According to r2SCAN+rVV10, a shorted capacitor of polar (Pca21) Hf0.5Zr0.5O2 (001) between Ti-ended TiN(111) electrodes (8 cation planes thick, ordered alloy, rock-salt TiN strained to fit the film, abrupt single-domain model, polarization counted from cubic fluorite, with La in place of all the outermost cations and 1/2 O removed for each outermost cation at its top interface, polarized toward the top interface) (remark: not checked against measurements) has a Pz(film center)/Pz(bulk) of 99 %. At the r2SCAN+rVV10 level, an MFM capacitor at V = 0 (film: Pca21 ZrO₂ (001), both electrodes: W (110)) (8 cation planes thick, bcc W strained to fit the film, abrupt single-domain model, polarization counted from cubic fluorite, with 1/2 N added for each outermost cation at its top interface, polarized toward the top interface) (remark: not checked against measurements) shows a Pz(film center)/Pz(bulk) of 97 %. At the r2SCAN+rVV10 level, a Pca2_1 HfO₂(111) ferroelectric capacitor with Pd(111) electrodes under short-circuit boundary conditions (6 cation planes thick, fcc Pd strained to fit the film, abrupt single-domain model, polarization counted from cubic fluorite) (remark: not checked against measurements) shows a Pz(film center)/Pz(bulk) of 94 %. At the r2SCAN+rVV10 level, a shorted Pt(111)/w-Al₀.₆₇Sc₀.₃₃N(0001)/W(110) stack, listed bottom/film/top (8 cation planes thick, ordered alloy with zigzag chains of the rarer cation, fcc Pt and bcc W strained to fit the film, abrupt single-domain model, polarized away from the top interface) (remark: not checked against measurements; an electrode reconstructed) shows a Pz(film center)/Pz(bulk) of 106 %.